Computed values

Calculations on the gas-phase reaction Sn(Me-amd)2 + H2O → Sn(OH)(Me-amd) + HMe-amd (Me-amd: N,N'-dimethylacetamidinato) with transition-state theory on ωB97M-V//PBE0-D3(BJ) (remark: not checked against measurements; the saddle lies below the separated products; the reactants first form a complex; the barrier from the reactants' complex may be much higher) yield a log10 of the rate per molecule in s⁻¹ under 100 Pa of the co-reactant (200 °C) of 3.3, a log10 of the rate per molecule in s⁻¹ under 100 Pa of the co-reactant (300 °C) of 3.0 and a log10 of the rate per molecule in s⁻¹ under 100 Pa of the co-reactant (400 °C) of 2.8.
With HSE06 on r²SCAN geometries, we obtain for a Zn atom (bonded to 5 O; 3.98 Å from the defect) at interstitial H (charge -1; as H on metal; nearest metals Ga at 1.8 Å, Zn at 1.8 Å, Zn at 2.0 Å, Ga at 2.7 Å and In at 3.5 Å) in a-InGaZnO4 (cooling rate 270 K/ps) (remark: such values missed their lab check; a learned potential made the glass; usually not the lowest form at this charge; the sign means little, as η is near 1) a quadrupole coupling C_Q of ⁶⁷Zn of -17.3 MHz.